Computed values

crystal	space group	theory	remark	enthalpy of formation [eV per atom]
Co2IrNi3W2	No. 6	r²SCAN	doubtful: the cells may be in different spin or electronic states, so their differences needn't come from the stated change	-0.02
Co2Fe7Zr2Hf	No. 5	PET-OMat-S (machine-learned potential)	-	-0.22